| crystal | system | functional | remark | result |
|---|---|---|---|---|
| clean (0001) surface of ruthenium | reaction Zr(NMe2)4 → Zr(NMe2)3* + NMe2* (Zr(NMe2)4 = tetrakis(dimethylamido)zirconium), lateral cell area: 1.01 nm² | rev-vdW-DF2//r2SCAN+rVV10 | not checked against measurements | ΔE_rxn (separated reactants → adsorbed products) -3.36 eV |
| decomposition of surface-bound PF2 to surface-bound PF and fluorine adatom on Mo(110) | - | optB88-vdW//rev-vdW-DF2 | not checked against measurements | Δ_rE for separately adsorbed species -1.30 eV |